Simulation summary

formula & symmetry & method & result \\
\hline
Tl2MgCoF6 & Fm-3m & r2SCAN+U & theoretical band gap 3.89 eV \\
Ga2LaNiZn & #44 & r²SCAN & volume 18.6 Å³/atom \\